Calculated properties

Formula	Case	Theory	Remark	Zero-point correction to the activation energy of diffusion [eV]
one carbon atom introduced into the amorphous TiN structure	mean over cells	r2SCAN	not checked against measurements; a site's energy may be too low, if the glass itself settled; a most stable site has a host atom moved to another place, and a lower one may have been missed; leaves out a cell with no converged saddle; a learned potential made the glass	-0.01
one chlorine atom introduced into the amorphous Ru70Ta30 structure	mean over cells	r2SCAN	not checked against measurements; a most stable site has a host atom moved to another place, and a lower one may have been missed; an unconverged hop may be higher; a learned potential made the glass	-0.01